Computed values

[r2SCAN] AuCu₂Zn₅ in Fmmm: small-sphere absorption in water over the 400–700 nm range = 15 μm²/μm³, small-sphere absorption in water over the 700–1350 nm range = 2.6 μm²/μm³
[r2SCAN] LaIr2As2 in P4/nmm: small-sphere absorption in water over the 400–700 nm range = 14 μm²/μm³, small-sphere absorption in water over the 700–1350 nm range = 6.1 μm²/μm³
[r2SCAN] Pd₇Si₂Y in I4/mmm: small-sphere absorption in water over the 400–700 nm range = 14 μm²/μm³, small-sphere absorption in water over the 700–1350 nm range = 6.5 μm²/μm³
[r2SCAN] MgPt5Ge in P4/mmm: small-sphere absorption in water over the 400–700 nm range = 12 μm²/μm³, small-sphere absorption in water over the 700–1350 nm range = 4.2 μm²/μm³
[r2SCAN] CoZn₃ in P6₃/mmc: small-sphere absorption in water over the 400–700 nm range = 14 μm²/μm³, small-sphere absorption in water over the 700–1350 nm range = 4.1 μm²/μm³
[r2SCAN] IrNSiSr in P4/nmm: small-sphere absorption in water over the 400–700 nm range = 18 μm²/μm³, small-sphere absorption in water over the 700–1350 nm range = 7.3 μm²/μm³
[r2SCAN] AlCu₅Pt₂ in Pbam: small-sphere absorption in water over the 400–700 nm range = 20 μm²/μm³, small-sphere absorption in water over the 700–1350 nm range = 3.5 μm²/μm³
[r2SCAN] Mg₅Pd₃ in I4/mcm: small-sphere absorption in water over the 400–700 nm range = 27 μm²/μm³, small-sphere absorption in water over the 700–1350 nm range = 2.1 μm²/μm³
[r2SCAN] B₄Hf₃Nb in Amm2: small-sphere absorption in water over the 400–700 nm range = 14 μm²/μm³, small-sphere absorption in water over the 700–1350 nm range = 5.5 μm²/μm³
[r2SCAN] Ba2BiCu2S5 in C2/m: small-sphere absorption in water over the 400–700 nm range = 1.6 μm²/μm³, small-sphere absorption in water over the 700–1350 nm range = 4.5 μm²/μm³
[r2SCAN] Co₂In₉K in P6/mmm: small-sphere absorption in water over the 400–700 nm range = 11 μm²/μm³, small-sphere absorption in water over the 700–1350 nm range = 3.0 μm²/μm³
[r2SCAN] LaRh2Zn2 in I4/mmm: small-sphere absorption in water over the 400–700 nm range = 16 μm²/μm³, small-sphere absorption in water over the 700–1350 nm range = 4.8 μm²/μm³
[r2SCAN] ScZrZn17 in R3m: small-sphere absorption in water over the 400–700 nm range = 8.9 μm²/μm³, small-sphere absorption in water over the 700–1350 nm range = 4.4 μm²/μm³
[r2SCAN] Pd₄Si₂Sr₃ in C2/m: small-sphere absorption in water over the 400–700 nm range = 32 μm²/μm³, small-sphere absorption in water over the 700–1350 nm range = 3.9 μm²/μm³
[r2SCAN] Ge₄PdRh₃Sr₂ in P4̄m2: small-sphere absorption in water over the 400–700 nm range = 30 μm²/μm³, small-sphere absorption in water over the 700–1350 nm range = 4.6 μm²/μm³
[r2SCAN] Zr4GeP2 in Cmcm: small-sphere absorption in water over the 400–700 nm range = 15 μm²/μm³, small-sphere absorption in water over the 700–1350 nm range = 5.8 μm²/μm³